Computed values

compound  symmetry  system  theory  remark  result
AuInSn  R-3m  (0001) surface, 15.3 Å film  r²SCAN  -  electronic DOS in a window of about ±0.2 eV centered on the Fermi energy 0.400 states/eV per atom
(010)-oriented VNiTe4 surface  P2_1/m  film 7.2 angstroms in thickness  GGA-PBEsol  doubtful: the gap is so narrow that the bands may be crossed or inverted  theoretical bandgap 0.02 eV